Crystal; Symmetry; Theory; Result
rhombohedral Cu₂PtBr₆; R-3, #148; r2SCAN + SOC; "valence-band spin splitting Δv 0.00 meV; valence-band spin-splitting coefficient α 0.00 eV Å; spin-splitting energy ΔE (CB) 0.00 meV; conduction-band spin-splitting constant α 0.00 eV Å"
orthorhombic K₂ZnTe₂; Ibam, #72; r2SCAN + SOC; "valence-band spin splitting Δv 0.00 meV; valence-band spin-splitting coefficient α 0.00 eV Å; spin-splitting energy ΔE (CB) 0.00 meV; conduction-band spin-splitting constant α 0.00 eV Å"
monoclinic Mg₂ZrTiN₄; P2/m, #10; r2SCAN + SOC; "valence-band spin splitting Δv 0.00 meV; valence-band spin-splitting coefficient α 0.00 eV Å; spin-splitting energy ΔE (CB) 0.00 meV; conduction-band spin-splitting constant α 0.00 eV Å"
triclinic C₂₄H₄₂As₂Cl₂Pd; P-1, #2; r2SCAN + SOC; "valence-band spin splitting Δv 0.00 meV; valence-band spin-splitting coefficient α 0.00 eV Å; spin-splitting energy ΔE (CB) 0.00 meV; conduction-band spin-splitting constant α 0.00 eV Å"
TeSeO4; Cc; r2SCAN + SOC; "valence-band spin splitting Δv 38 meV; spin-splitting energy ΔE (CB) 73 meV"
monoclinic NaAgBe₂F₆; C2/c, #15; r2SCAN + SOC; "valence-band spin splitting Δv 0.00 meV; valence-band spin-splitting coefficient α 0.00 eV Å; spin-splitting energy ΔE (CB) 0.00 meV; conduction-band spin-splitting constant α 0.00 eV Å"
triclinic C₁₂H₁₅N₃O; P-1, #2; r2SCAN + SOC; "valence-band spin splitting Δv 0.00 meV; valence-band spin-splitting coefficient α 0.00 eV Å; spin-splitting energy ΔE (CB) 0.00 meV; conduction-band spin-splitting constant α 0.00 eV Å"
Sr(BF4)2; C2/m; r2SCAN + SOC; "valence-band spin splitting Δv 0.00 meV; valence-band spin-splitting coefficient α 0.00 eV Å; spin-splitting energy ΔE (CB) 0.00 meV; conduction-band spin-splitting constant α 0.00 eV Å"
rhombohedral Sr₃YCoO₆; R-3c, #167; r2SCAN + SOC; "valence-band spin splitting Δv 0.00 meV; valence-band spin-splitting coefficient α 0.00 eV Å; spin-splitting energy ΔE (CB) 0.00 meV; conduction-band spin-splitting constant α 0.00 eV Å"
monoclinic CoTeCl; C2/m, #12; r2SCAN + SOC; "valence-band spin splitting Δv 0.00 meV; valence-band spin-splitting coefficient α 0.00 eV Å; spin-splitting energy ΔE (CB) 0.00 meV; conduction-band spin-splitting constant α 0.00 eV Å"
orthorhombic Cs₄AtCl₃; Cmmm, #65; r2SCAN + SOC; "valence-band spin splitting Δv 0.00 meV; valence-band spin-splitting coefficient α 0.00 eV Å; spin-splitting energy ΔE (CB) 0.00 meV; conduction-band spin-splitting constant α 0.00 eV Å"
monoclinic Ag₂Cr₂O₇; C2/m, #12; r2SCAN + SOC; "valence-band spin splitting Δv 0.00 meV; valence-band spin-splitting coefficient α 0.00 eV Å; spin-splitting energy ΔE (CB) 0.00 meV; conduction-band spin-splitting constant α 0.00 eV Å"
K2HBO2; Cmc21; r2SCAN + SOC; "valence-band spin splitting Δv 2 meV; spin-splitting energy ΔE (CB) 1 meV"
triclinic C₁₂H₁₂CdCl₂N₂O₂; P-1, #2; r2SCAN + SOC; "valence-band spin splitting Δv 0.00 meV; valence-band spin-splitting coefficient α 0.00 eV Å; spin-splitting energy ΔE (CB) 0.00 meV; conduction-band spin-splitting constant α 0.00 eV Å"
tetragonal Cs₂PaOCl₅; I4mm, #107; r2SCAN + SOC; "valence-band spin splitting Δv 75 meV; spin-splitting energy ΔE (CB) 9 meV"
tetragonal InGaMoO₆; P4₂nm, #102; r2SCAN + SOC; "valence-band spin splitting Δv 0.00 meV; spin-splitting energy ΔE (CB) 0.00 meV"
cubic Sr₂BiScO₆; Fm-3m, #225; r2SCAN + SOC; "valence-band spin splitting Δv 0.00 meV; valence-band spin-splitting coefficient α 0.00 eV Å; spin-splitting energy ΔE (CB) 0.00 meV; conduction-band spin-splitting constant α 0.00 eV Å"
RbAgSe3; C2/c; r2SCAN + SOC; "valence-band spin splitting Δv 0.00 meV; valence-band spin-splitting coefficient α 0.00 eV Å; spin-splitting energy ΔE (CB) 0.00 meV; conduction-band spin-splitting constant α 0.00 eV Å"
trigonal RbAg₂SbS₄; P3₂21, #154; r2SCAN + SOC; "valence-band spin splitting Δv 0.00 meV; valence-band spin-splitting coefficient α 0.05 eV Å; spin-splitting energy ΔE (CB) 0.00 meV"
rhombohedral TlBa₃RhO₆; R-3c, #167; r2SCAN + SOC; "valence-band spin splitting Δv 0.00 meV; valence-band spin-splitting coefficient α 0.00 eV Å; spin-splitting energy ΔE (CB) 0.00 meV; conduction-band spin-splitting constant α 0.00 eV Å"
orthorhombic RbLaBeSe₃; Cmcm, #63; r2SCAN + SOC; "valence-band spin splitting Δv 0.00 meV; valence-band spin-splitting coefficient α 0.00 eV Å; spin-splitting energy ΔE (CB) 0.00 meV; conduction-band spin-splitting constant α 0.00 eV Å"
triclinic C₁₅H₁₅NO₄S; P-1, #2; r2SCAN + SOC; "valence-band spin splitting Δv 0.00 meV; valence-band spin-splitting coefficient α 0.00 eV Å; spin-splitting energy ΔE (CB) 0.00 meV; conduction-band spin-splitting constant α 0.00 eV Å"
rhombohedral RbCu₂SbBr₆; R-3, #148; r2SCAN + SOC; "valence-band spin splitting Δv 0.00 meV; valence-band spin-splitting coefficient α 0.00 eV Å; spin-splitting energy ΔE (CB) 0.00 meV; conduction-band spin-splitting constant α 0.00 eV Å"
monoclinic PON₉; P2₁/c, #14; r2SCAN + SOC; "valence-band spin splitting Δv 0.00 meV; valence-band spin-splitting coefficient α 0.00 eV Å; spin-splitting energy ΔE (CB) 0.00 meV; conduction-band spin-splitting constant α 0.00 eV Å"